With DFT-PBEsol, we obtain for a (010)-oriented orthorhombic VTiO4 surface (space group Cmmm, No. 65) (9.8 Å thick film) an E_surf of 0.53 J m⁻².

Calculations on a (010)-oriented orthorhombic NbTa2CN2 surface (space group Amm2, No. 38) (13.7 Å thick film) with PET-OMAD-S (machine-learned potential) yield an E_surf of 3.23 J m⁻².

Calculations on a (010)-oriented double perovskite WZnSr2O6 surface (space group P2_1/c, No. 14) (5.6 Å thick film) with DFT-PBEsol yield an E_surf of 0.95 J m⁻².

With DFT-r2SCAN, we obtain for a (101)-oriented tetragonal IrZr2 surface (space group I4/mcm, No. 140) (4.3 Å thick film) (remark: doubtful: it includes the strain energy of another functional's geometry) an E_surf of 1.77 J m⁻².

Calculations on a (11-20)-oriented trigonal Cd2SSe surface (space group P3m1, No. 156) (4.3 Å thick film) with DFT-PBE yield an E_surf of 0.22 J m⁻².

Calculations on a (100)-oriented orthorhombic AlGa4As5 surface (space group Imm2, No. 44) (4.0 Å thick film) with PET-OMAD-S (machine-learned potential) yield an E_surf of 0.58 J m⁻².

With MACE-MPA-0 (machine-learned potential), we obtain for a (100)-oriented orthorhombic IrWO4 surface (space group Cmmm, No. 65) (9.9 Å thick film) an E_surf of 1.13 J m⁻².

With DFT-PBE, we obtain for a (110)-oriented orthorhombic NiCoSi2 surface (space group Pmm2, No. 25) (4.4 Å thick film) an E_surf of 1.26 J m⁻².